Simulation summary

Within GGA-PBE, L10 CoPt in P4/mmm (remark: doubtful: it includes the strain energy of another functional's geometry) is found to have a formation energy of -0.1 eV/atom. InGaO3 in R-3 was studied in MACE-MPA-0 (machine-learned potential), where its formation energy equals -1.8 eV/atom. CrCo in P4/mmm was studied in GGA-PBEsol, where its formation energy equals 0.0 eV/atom. Sc3Al2InN6 in Cm was studied in r²SCAN, where its formation energy equals -1.5 eV/atom.